First-principles data

* zinc oxide, Cu_Zn–N_O complex, charge +2, spin 1, about Cs symmetry, nucleus: Cu with 2 O at 1.85 Å and 1 N at 1.87 Å, part of the defect, 1.87 Å from the atom with the most spin: PBEsol on HSE06 geometries (remark: transition-metal guests' couplings missed their lab check; the orbital term is left out, and may be large) axial ⁶³Cu hyperfine coupling b (A∥ = a + 2b) -81.3 MHz
* antiparallel MoS2/WS2 van der Waals bilayer with stacking sequence AbA/BaB (bottom layer first), sites labeled bottom to top, uppercase for anions and lowercase for cations, strained to the same lattice parameter: rev-vdW-DF2 (remark: not checked against measurements) electrostatic potential step (vacuum above minus below) 34.9 mV, interlayer shear mode of rigid layers 20.1 cm-1, interlayer breathing mode of rigid layers 35.1 cm-1
* the aqueous cleavage of the Si-O bond of Si(OSiH3)2(CH3)-OSiH3 (a cluster model of a low-k organosilicate) by HCl, 3 further explicit waters, etchant at 1 mol/L, its parts already together, direct path with no adduct: PBE0-D3(BJ)/SMD//B3LYP-D4 (remark: this method missed its lab check) Gibbs energy barrier at 25 °C (largest rise from the reactants or any minimum reached first) 98.3 kJ/mol, log10 of the Eyring rate per bond in s⁻¹ (25 °C, 1 mol/L of preassociated etchant) -4.4
* fluorinated β-Ga2O3(010), with 11.6 F per nm², reaction Ga* + 3 F* + 2 SiH4(g) → Ga vacancy + GaH2F(g) + 2 SiH3F(g) at a top Ga atom (originally bonded to 3 F and 2 O), 1.37 nm² cell: r2SCAN+rVV10 (remark: this method missed its lab check on which materials etch; the surface is metastable, as it has a lower form) overall reaction energy per atom removed 3.71 eV
* bare Ru(0001) slab, surface Ru atom (bonded to 9 Ru, and to N of the adsorbate; 0.1 Å above the adsorbate-free surface's top heavy atom; one of 2 alike) beside intact adsorbed N2O, areal coverage of 0.99 per square nanometer: r2SCAN+rVV10 (remark: at best metastable, as a reacted form is lower) shortest bond length Ru-Ru 2.63 Å, longest bond length Ru-Ru 2.81 Å, bond length Ru-N (to the adsorbate) 2.09 Å
* rhombohedral LaAlO3 [R-3c], Si on Al's site: HSE06 hybrid DFT (remark: a further charge may be stable; this method missed its lab check) highest stable charge 1 e, lowest stable charge 0.00 e
* V_Ta in a-Ru37Ta37N26, avg. over sites: r2SCAN meta-GGA (remark: not checked against measurements; a learned potential made the glass; only 2 sites gave a value; sites were chosen for an easy hop of the host's atom) barrier for a neighbouring Ta atom to hop in 1.50 eV
* surface reaction Ir(CF3C(O)CC(CF3)O)(CO)2* = Ir(CO)2* + CF3C(O)CC(CF3)O* at Ir(211): RPBE//rev-vdW-DF2 (remark: the top lies below the separated reactants or products) activation barrier from the adsorbed reactant -0.10 eV